InGaZnO4 (amorphous, quench rate = 270 K/ps), In atom (bonded to 7 O; to 6 O without the defect; 2.92 Å from the defect) at interstitial H (charge -1; as a hydroxyl; nearest metals Zn at 2.3 Å, In at 2.5 Å, In at 2.6 Å, In at 2.7 Å and In at 2.9 Å) by r2SCAN meta-GGA (remark: such values missed their lab check, which had only other elements; a learned potential made the glass; metals trap two of the electrons, and in HSE06 such forms are almost never as stable as charge +1) => C_Q(¹¹⁵In) -208 MHz, quadrupolar asymmetry parameter η_Q 0.77